Simulation summary

[PBEsol] Si: silicon with 1 F and 2 Si added, structure 11c093: energy relative to the starting structure = -1.55 eV